crystal  case  theory  remark  core-level Hf 4f7/2 binding-energy shift (relative to the substrate's own line) [eV]  initial-state part of the Hf 4f7/2 shift (relative to the substrate's own line) [eV]  final-state (screening) part of the Hf 4f7/2 shift (relative to the substrate's own line) [eV]
hydroxylated monoclinic HfO2(-111), with 2.3 terminal OH and 2.3 bridging OH per nm²  surface Hf atom (bonded to 6 O, and to O of the adsorbate; 1.5 Å below the adsorbate-free surface's top heavy atom; one of 2 alike) beside intact adsorbed Ti(OiPr)4, coverage 0.57 per nm²  r²SCAN ΔSCF on r²SCAN+rVV10 geometries  its lab check passed, but had no case like this; less sure for a transition metal in a compound  -0.03  -0.09  0.06